Calculated properties

Formula; System; Theory; Remark; Decrease in IR intensity per cell (single-line equivalent, matched by peak height) [km/mol]
pristine Ru(0001) slab; loss peak (mostly the umbrella of CH3 bonded to three Ru) in the infrared difference spectrum (after less before, reacting groups only, field normal to the surface, 20 cm-1 line width) of the step Me* + H* → CH4 (earlier: CH4 dissociates at a bond to H), A_cell = 1.0 nm²; r2SCAN+rVV10; "not checked against measurements; the product may have lower forms"; 17
AlN(10-10) with NH₂ and H coadsorbed one per site on all first-layer Al and N atoms respectively; loss peak (mostly the scissor of NH2 bonded to Al) in the infrared difference spectrum (after less before, reacting groups only, field normal to the surface, 20 cm-1 line width) of the step N-H* + Hf(NMe2)4 → N-Hf(NMe2)3* + HNMe2, A_cell = 0.9 nm²; r2SCAN+rVV10; "not checked against measurements; noisy force constants; the product may have lower forms"; 53
Si(100)-(2×1), with one NH2 and one H on each dimer, and every NH2 on the same side of the row; loss peak (mostly the antisymmetric N-H stretch of NH2 bonded to Si) in the infrared difference spectrum (after less before, reacting groups only, field normal to the surface, 20 cm-1 line width) of the step N-H* + HfCl4 → N-HfCl3* + HCl, 1.2 nm² cell; r2SCAN+rVV10; "not checked against measurements; this method's intensities are noisy on Si and Ge, and weak ones by twofold or more; the product may have lower forms"; 2.4
(101)-oriented alpha-cristobalite SiO₂ with 4.9 surface NH₂ sites per nm²; loss peak (mostly the antisymmetric N-H stretch of weakly hydrogen-bonded NH2 bonded to Si) in the infrared difference spectrum (after less before, reacting groups only, field normal to the surface, 20 cm-1 line width) of the step N-H* + SiMe3(NMe2) → N-SiMe3* + HNMe2, A_cell = 1.6 nm²; r2SCAN+rVV10; "not checked against measurements; one of several forms of this termination; the product may have lower forms"; 6.2
Si₀.₅Ge₀.₅(100)-(2×1) at 1 ML H coverage (one H on each dimer atom); loss peak (mostly the Ge-H stretch of GeH bonded to three Si) in the infrared difference spectrum (after less before, reacting groups only, field normal to the surface, 20 cm-1 line width) of the step Si-H* + MoO2Cl2 → Si-MoO2Cl* + HCl, A_cell = 1.2 nm²; r2SCAN+rVV10; "not checked against measurements; this method's intensities are noisy on Si and Ge, and weak ones by twofold or more; one random arrangement of the alloy; the product may have lower forms"; 50
H-terminated Ge(110) (apart from the reaction site); loss peak (mostly the Ge-H stretch of GeH bonded to three Ge) in the infrared difference spectrum (after less before, reacting groups only, field normal to the surface, 20 cm-1 line width) of the step Si2H6(g) → Si2H5* + H* (at two bonded surface atoms (bare Ge and bare Ge)), A_cell = 1.4 nm²; r2SCAN+rVV10; "not checked against measurements; this method's intensities are noisy on Si and Ge, and weak ones by twofold or more; the product may have lower forms"; 16
β-Si₃N₄(0001) functionalized with NH₂ at 6.0/nm² and NH at 6.0/nm²; loss peak (mostly the scissor of NH2 bonded to Si) in the infrared difference spectrum (after less before, reacting groups only, field normal to the surface, 20 cm-1 line width) of the step N-H* + MoCl5 → N-MoCl4* + HCl, A_cell = 1.5 nm²; r2SCAN+rVV10; "not checked against measurements; the product may have lower forms"; 180
HfO₂(-111) (monoclinic, hydroxylated, terminal OH 2.3/nm², bridging OH 2.3/nm²); loss peak (mostly the O-H stretch of hydrogen-bonded OH bonded to two Hf) in the infrared difference spectrum (after less before, reacting groups only, field normal to the surface, 20 cm-1 line width) of the step Mo(CO)6 → Mo(CO)5* + CO, A_cell = 1.3 nm²; r2SCAN+rVV10; "not checked against measurements; the product may have lower forms"; 38